Simulation summary

N3 Y4 in #139, (100)-oriented surface, 12.2 Å thick / HSE06 hybrid DFT / work function 1.90 eV
ordered BeHg$_{0.5}$Zn$_{0.5}$Te$_{2}$ in #156, (11-20)-oriented surface, 10.4 Å thick / HISS / calculated band gap 2.47 eV
Al7 Ti3 in #12 / EAM (force field) / mean atomic volume 16.6 Å³ per atom
Al1 Cu2 Ti1 in #194 / r2SCAN meta-GGA / density of states within about 0.2 eV of the Fermi energy 0.402 states/eV per atom
Co1 Ga1 Ge1 in #216 / HSE06 hybrid DFT / density of states within about 0.2 eV of the Fermi energy 0.442 states/eV per atom / ⟨v$_{F}$⟩ 8.661 10⁵ m/s
Cu1 Ni2 Zn5 in #139, Li on the Cu site (Li$_{\mathrm{Cu}}$), substitution level 1/4 / r2SCAN-L (remark: doubtful: it includes the strain energy of another functional's geometry) / substitution energy E$_{sub}$ -0.17 eV
Ag1 Hf1 Pt2 in #123, neutral interstitial C (C$_{\mathrm{i}}$), 32-site supercell, all Δμ = 0 relative to the elemental phases / DFT (PBEsol) / energy of formation 2.31 eV
dihafnium sulfide in #194, Co on the Hf site (Co$_{\mathrm{Hf}}$), substitution level 1/16 / r2SCAN+rVV10 / density of states within about 0.4 eV of the Fermi energy 0.309 states/eV per atom / spin polarization ratio near the Fermi energy -0.71 % / M$_{tot}$ per cell 2.152 μB / largest on-site spin moment 1.912 μB